Calculated properties

1. Sc3Mn2IrSn2Ge (No. 6): PBEsol N(E) within ~0.4 eV of E_F 0.716 states/eV per atom, spin polarisation near the Fermi level -31.88 %, max. atomic spin moment m_s 2.829 Bohr magnetons, mixing energy relative to Sc3Mn2IrGe3 and Sc3Mn2IrSn3 in the Amm2 structure 17.68 meV per atom
2. TiNb2AlC3 (titanium niobium aluminum carbide) (No. 160), vanadium incorporated on the niobium sublattice (6-fold site), 1/8 substitution: mBEEF N(E) within ~0.4 eV of E_F 0.432 states/eV per atom
3. intermetallic Ca3Mg2Al (No. 10), neutral magnesium-on-aluminum antisite, 48-atom supercell: LDA N(E) within ~0.4 eV of E_F 0.731 states/eV per atom
4. intermetallic ScCo4Al8 (No. 71), cadmium incorporated on the aluminum sublattice (next to 5 Al, 4 Co and 1 Sc), 1/16 substitution: SOGGA N(E) within ~0.4 eV of E_F 0.718 states/eV per atom
5. intermetallic HfTi3Ru2 (No. 38): r2SCAN N(E) within ~0.4 eV of E_F 0.950 states/eV per atom, mixing energy relative to Hf2Ru and Ti2Ru in the I4/mmm structure 20.43 meV per atom
6. KTlAu2Te2 (potassium thallium gold telluride) (No. 164), neutral potassium interstitial, 24-atom supercell: PBEsol N(E) within ~0.4 eV of E_F 0.192 states/eV per atom
7. intermetallic MgZnSn (No. 36), gallium incorporated on the zinc sublattice, 1/8 substitution: r2SCAN+rVV10 N(E) within ~0.4 eV of E_F 0.260 states/eV per atom
8. SrHf2N3 (C2/m): optB88-vdW N(E) within ~0.4 eV of E_F 0.258 states/eV per atom
9. intermetallic Ca3MgAg2 (No. 123), neutral calcium vacancy (8-fold site), 24-atom supercell: vdW-DF2 N(E) within ~0.4 eV of E_F 0.747 states/eV per atom
10. La6Sc3Pd2Ir10Sb9 (No. 5), intermediate defect pair: optB88-vdW N(E) within ~0.4 eV of E_F 0.670 states/eV per atom
11. Ag5Cu3 (C2/m), Li substituting for Cu (12-fold site), 1 in 9: HSE06 N(E) within ~0.4 eV of E_F 0.220 states/eV per atom
12. Ag3Cd2BiO6 (silver cadmium bismuth oxide) (No. 12): LDA (remark: doubtful: the average over energy may be far from the value at the Fermi level itself, and can even change the other way) N(E) within ~0.4 eV of E_F 0.258 states/eV per atom
13. 1T-NbS2 (No. 164), silicon incorporated on the sulfur sublattice, 5.56% Si substitution: r2SCAN+D3(BJ) N(E) within ~0.4 eV of E_F 0.492 states/eV per atom
14. Ca3Ir2B (C2/c): HSE06 N(E) within ~0.4 eV of E_F 0.371 states/eV per atom
15. intermetallic Mg2RuSn (No. 194): r2SCAN+rVV10 (remark: doubtful: the average over energy may be far from the value at the Fermi level itself, and can even change the other way) N(E) within ~0.4 eV of E_F 0.571 states/eV per atom
16. Sc3SnN2 (scandium tin nitride) (No. 194), neutral tin interstitial, 36-atom supercell: r2SCAN-L N(E) within ~0.4 eV of E_F 0.281 states/eV per atom
17. ZrCuSi (Pnma), Mn substituting for Cu, 1 in 8: PBEsol N(E) within ~0.4 eV of E_F 0.510 states/eV per atom
18. intermetallic RuRhCoAl3 (No. 156), cadmium incorporated on the aluminum sublattice (next to 6 Al, 3 Co, 2 Rh and 3 Ru), 1/18 substitution: r2SCAN+rVV10 N(E) within ~0.4 eV of E_F 0.296 states/eV per atom
19. intermetallic AuAg4In7 (No. 38), neutral gold-on-indium antisite (10-fold site), 24-atom supercell: r2SCAN N(E) within ~0.4 eV of E_F 0.353 states/eV per atom
20. WReTe4 (tungsten rhenium telluride) (No. 2): LDA N(E) within ~0.4 eV of E_F 0.356 states/eV per atom
21. Mg6LaIn2 (P4/mmm): BLYP N(E) within ~0.4 eV of E_F 0.478 states/eV per atom
22. Zr6PtSb2 (zirconium platinum antimonide) (No. 157), indium incorporated on the antimony sublattice, 1/12 substitution: r2SCAN N(E) within ~0.4 eV of E_F 0.710 states/eV per atom
23. Pt2CuAl (Pmmm): r2SCAN+rVV10 N(E) within ~0.4 eV of E_F 0.234 states/eV per atom
24. Ga3AlP2Sb2 (No. 156), neutral antimony vacancy (next to 3 Al and 1 Ga), 32-atom supercell: r2SCAN N(E) within ~0.4 eV of E_F 0.122 states/eV per atom